- cubic Nb3Au [Pm-3n]: DFT (PBE) lattice constant a 5.230 Å, density 11.04 g/cm³, mean distance to the nearest neighbour 2.692 Å, mean distance from Au to its 12 nearest neighbours 2.924 Å [lab value: a = 5.203 Å (A15, arc-melted, annealed 1 week at 1400 C)]
- rutile hafnium oxide [P42/mnm], nitrogen atom occupying an oxygen lattice site, 1 in 16: DFT (PBE) lattice constant a 4.897 Å, lattice constant c 3.243 Å, mean distance from the doped site to its 3 nearest neighbours 2.155 Å, change in volume per atom 0.825 %